With DFT-PBEsol, we obtain for ordered In0.25Ga0.75Se (Pm-3m, cubic) (remark: doubtful) an energy of mixing ΔE_mix (reference states: InSe and GaSe, both in space group Fm-3m) of 18.05 meV per atom.
Calculations on ordered In0.5Ga0.5Se (P4/mmm, tetragonal) with HISS (remark: doubtful) yield an energy of mixing ΔE_mix (reference states: InSe and GaSe, both in space group Fm-3m) of 5.491 meV per atom.